DFT results

At the DFT-PBEsol level, Ni2CuAl2 [P3m1, no. 156] (remark: without LO-TO splitting) shows a highest zone-center phonon frequency of 401 cm⁻¹.
According to DFT-r2SCAN, CsAlBiH [P3m1] (remark: without LO-TO splitting) has a highest zone-center phonon frequency of 1641 cm⁻¹.
According to DFT-r2SCAN, Fe7Al2 [P-3m1, no. 164] (+1.2% (0001) biaxial strain) (remark: without LO-TO splitting) has a highest zone-center phonon frequency of 342 cm⁻¹.
According to rev-vdW-DF2, HgGaI [P3m1] (remark: without LO-TO splitting) has a highest zone-center phonon frequency of 93 cm⁻¹.
At the DFT-PBEsol level, Ag4BC [P4/mmm, no. 123] (remark: without LO-TO splitting) shows a highest zone-center phonon frequency of 331 cm⁻¹.
At the DFT-PBEsol level, Hg5SSe3Te [Imm2, no. 44] (remark: without LO-TO splitting) shows a highest zone-center phonon frequency of 225 cm⁻¹.
According to DFT-r2SCAN, two-layer pseudowollastonite (CaSiO3) (-1% (001) biaxial strain) (remark: without LO-TO splitting) has a highest zone-center phonon frequency of 1175 cm⁻¹.
According to rVV10, Hf5S3Se5Te2 [P3m1, no. 156] (remark: without LO-TO splitting) has a highest zone-center phonon frequency of 296 cm⁻¹.
At the DFT (LDA) level, MgLa2Al [Fm-3m, no. 225] (remark: without LO-TO splitting) shows a highest zone-center phonon frequency of 209 cm⁻¹.
At the DFT-PBEsol level, CuAu2In [P4/mmm] (remark: without LO-TO splitting) shows a highest zone-center phonon frequency of 162 cm⁻¹.
According to DFT-r2SCAN, TlPbI3 [R-3, no. 148] (remark: without LO-TO splitting) has a highest zone-center phonon frequency of 94 cm⁻¹.
At the DFT-HSE06 level, Ca3SeC3 [Cmmm, no. 65] (remark: without LO-TO splitting) shows a highest zone-center phonon frequency of 1690 cm⁻¹.
At the DFT-PBEsol level, WRh [Pmma, no. 51] (remark: without LO-TO splitting) shows a highest zone-center phonon frequency of 224 cm⁻¹.
At the DFT-r2SCAN level, Y2ZnPt3 [R-3m, no. 166] (remark: without LO-TO splitting) shows a highest zone-center phonon frequency of 245 cm⁻¹.
According to DFT-HSE06, PbBeZn2S4 [P3m1] (remark: without LO-TO splitting) has a highest zone-center phonon frequency of 533 cm⁻¹.
According to DFT-r2SCAN, orthorhombic TiPd martensite (remark: without LO-TO splitting) has a highest zone-center phonon frequency of 244 cm⁻¹.